Computed values

| Compound | Space group | Functional | Remark | Net moment [μB per atom] |
|---|---|---|---|---|
| orthorhombic ScAsTe | Pnma | optB86b-vdW | - | 0.00 |
| CoNiSi4 | R-3m | DFT (r2SCAN) | - | 0.00 |
| trigonal Pt$_{2}$ScLaGe$_{2}$ | P-3m1 | DFT (r2SCAN) | - | 0.00 |
| monoclinic GaCdCuS$_{3}$ | Cm | hybrid DFT (HSE06) | - | 0.00 |
| cubic GaCd$_{24}$Hg$_{7}$Se$_{32}$ | P-43m | r²SCAN+rVV10 | - | 0.00 |
| orthorhombic Sn$_{8}$CoLa$_{4}$ | Pmm2 | DFT (r2SCAN) | - | 0.00 |
| RbYO2 | R-3m | DFT (r2SCAN) | - | 0.00 |
| orthorhombic MgBa$_{2}$O$_{3}$ | Immm | DFT (r2SCAN) | - | 0.00 |
| Ni5Si2 | P4/mmm | DFT (r2SCAN) | - | 0.00 |
| tetragonal MnPrGe | P4/nmm | DFT (r2SCAN) | 4f moments left out | 0.00 |
| cubic YLiRb$_{2}$F$_{6}$ | Fm-3m | DFT (r2SCAN) | - | 0.00 |
| orthorhombic scandium orthovanadate | Cmcm | hybrid DFT (HSE06) | - | 0.00 |
| trigonal GaW$_{2}$ | P-3m1 | DFT (r2SCAN) | - | 0.00 |
| SnSb2Te4 | R-3m | rev-vdW-DF2 | - | 0.00 |
| monoclinic Al$_{18}$In$_{17}$VP$_{36}$ | Pm | DFT-PBEsol | the magnetic order is undecided | 0.03 |
| rhombohedral AlZnSbTe | R3m | DFT (r2SCAN) | - | 0.00 |
| Mn3TeO6 | R-3 | hybrid DFT (HSE06) | - | 0.00 |
| Ag8PbCd3Si4Te8Se8 | C2 | r²SCAN+rVV10 | - | 0.00 |
| tetragonal AgErS$_{2}$ | I4$_{1}$md | r²SCAN+rVV10 | 4f moments left out | 0.00 |
| tetragonal CuErAs$_{2}$ | P4/nmm | r²SCAN+rVV10 | 4f moments left out | 0.00 |
| Ca2InPN4 | Pmn21 | DFT (r2SCAN) | - | 0.00 |
| Rb6Na4Tl12Pb | Im-3 | r²SCAN+rVV10 | - | 0.00 |
| monoclinic Al$_{4}$CaSrO$_{8}$ | P2$_{1}$ | DFT (r2SCAN) | - | 0.00 |
| monoclinic AlCdAgTe$_{3}$ | Cm | DFT (r2SCAN) | - | 0.00 |